DFT results

At the r2SCAN+U level, monoclinic SrCr$_{2}$(SeO$_{3}$)$_{4}$ [P2/m, monoclinic] shows an electron mass parallel to the b-axis of 5.6 m_0, an electron effective mass at 21° from [10$\bar{1}$] of 8.8 m_0 and an electron effective mass at 21° from [101] of 18 m_0.
At the r²SCAN level, tetragonal FrTcF$_{8}$ [P4/nmm, tetragonal] shows a conduction-band effective mass along c of 4.2 m_0.
At the r2SCAN+rVV10 level, (H3O)ClO4 [P21/c] shows an effective mass m$_{n}$* for electrons 3° away from the a axis of 0.53 m_0, an electron mass parallel to the b-axis of 0.63 m_0 and an electron effective mass along a direction 3° from the reciprocal axis c* of 0.68 m_0.
According to r2SCAN+rVV10, rhombohedral NaGe$_{3}$SbTe$_{5}$ [R3m, rhombohedral] has an electron effective mass in the ab plane of 0.33 m_0 and a conduction-band effective mass along c of 4.5 m_0.